Formula  Theory  Result
Si-terminated CoSi2(111) with one Co atom 0.7 Å below the surface replaced by Zr  rev-vdW-DF2  height of Zr above the clean surface's top atoms 0.01 Å; displacement of Zr from the lattice site 0.69 Å; distance from Zr to the nearest Si 2.68 Å; Bader charge of Zr 1.30 e; largest displacement of a host atom 0.68 Å
(111) face of rhodium with one zirconium atom incorporated substitutionally in its first atomic layer  rev-vdW-DF2  height of Zr above the clean surface's top atoms 0.24 Å; displacement of Zr from the lattice site 0.24 Å; distance from Zr to the nearest Rh 2.72 Å; Bader charge of Zr 1.53 e; largest displacement of a host atom 0.03 Å
Zr in place of one Al atom 5.8 Å below the Al-terminated RuAl(100) surface  rev-vdW-DF2  height of Zr above the clean surface's top atoms -5.75 Å; displacement of Zr from the lattice site 0.04 Å; distance from Zr to the nearest Ru 2.67 Å; distance from Zr to the nearest Al 3.01 Å; Bader charge of Zr 1.44 e; largest displacement of a host atom 0.12 Å